DFT results

Q: What does r2SCAN give for K2RuO2 (space group P-42m)?
A: The modulus of rigidity (G) is 10 GPa and the modulus of elasticity in tension is 25 GPa.

Task: estimate the r2SCAN result for hexagonal Cu2HfO3 (space group P6_3cm).
Answer: crystallographic density D_x 7.29 g/cm^3, ΔE vs. competing phases 112 meV atom⁻¹ and cohesive energy of the solid 5.82 eV atom⁻¹

Q: What does r2SCAN give for tetragonal CdSiN2 (space group I-42d)?
A: The ΔH_f is -0.72 eV atom⁻¹.

Q: What does r²SCAN+rVV10 give for orthorhombic ScInSe3 (space group F222)?
A: The mean atomic volume is 24.9 Å^3/atom.

Task: estimate the r2SCAN result for Al3B2 (space group Cmmm).
Answer: ΔH_f 0.15 eV atom⁻¹

Q: What does r2SCAN give for hexagonal MoCrP2 (space group P-6m2) (without spin polarization)?
A: The bulk modulus is 218 GPa.

Q: What does r²SCAN+rVV10 give for monoclinic Sn2MoO7 (space group P2_1/c)?
A: The magnetic moment is 0.00 μB per atom.

Task: estimate the r²SCAN+rVV10 result for YNi4PSe4 (space group C2/m).
Answer: largest atomic magnetic moment 1.12 μ_B, magnetization 0.00 T and magnitude of the spin polarization at the Fermi level 9 %

Task: estimate the r2SCAN result for tetragonal Co2PdSn2 (space group I4/mmm).
Answer: crystallographic density D_x 9.07 g/cm^3, ΔE vs. competing phases 299 meV atom⁻¹, cohesive energy of the solid 3.92 eV atom⁻¹ and DOS(E_F) 0.58 per eV per atom

Task: estimate the r²SCAN linear response result for monoclinic BiOsO4 (space group C2/c).
Answer: magnon bandwidth from linear-response theory 146 meV, paramagnetic Curie temperature θ_p from linear-response theory -552 K, magnon velocity from linear response 63.9 km/s and mean-field Néel temperature T_N from linear-response theory 589 K

Task: estimate the r2SCAN result for tetragonal AcS2 (space group P4/mbm).
Answer: ΔH_f -2.17 eV atom⁻¹

Task: estimate the r2SCAN result for TiAl3-type VPd3 (116).
Answer: workfunction 4.46 eV